Computed values

According to DFT (r2SCAN), rhombohedral YAmO₄ in R3̄m, No. 166 has a calculated whole band gap of the insulating spin of 3.45 eV. According to r²SCAN+rVV10, trigonal Pu₂AsI₂ in P3̄m1, No. 164 has a calculated whole band gap of the insulating spin of 1.97 eV. At the DFT (r2SCAN) level, Ba2YZrO6 in Fm-3m shows a calculated whole band gap of the insulating spin of 4.95 eV. At the DFT (r2SCAN) level, rhombohedral Ag₆GeF₁₂ in R3̄, No. 148 shows a calculated whole band gap of the insulating spin of 2.11 eV. At the DFT (r2SCAN) level, monoclinic AuPu(PO₄)₂ in C2/m, No. 12 shows a calculated whole band gap of the insulating spin of 2.64 eV. At the DFT (r2SCAN) level, monoclinic KIrV₂O₈ in C2/m, No. 12 shows a calculated whole band gap of the insulating spin of 2.23 eV. According to DFT (r2SCAN), monoclinic CuPuF₅ in C2/c, No. 15 has a calculated whole band gap of the insulating spin of 3.53 eV. At the r²SCAN+rVV10 level, CsMnP2Se7 in C2 shows a calculated whole band gap of the insulating spin of 1.55 eV. According to DFT (r2SCAN), cubic Ra₂MgReO₆ in Fm3̄m, No. 225 has a calculated whole band gap of the insulating spin of 2.79 eV. At the r²SCAN+U+rVV10 level, monoclinic K₂TlCu₂Cl₆ in C2/m, No. 12 shows a calculated whole band gap of the insulating spin of 4.10 eV. At the DFT (r2SCAN) level, tetragonal Rb₂KAcF₈ in I4̄m2, No. 119 shows a calculated whole band gap of the insulating spin of 7.80 eV. At the r²SCAN+rVV10 level, tetragonal NiMnSe₂ in P4̄m2, No. 115 shows a calculated whole band gap of the insulating spin of 1.33 eV.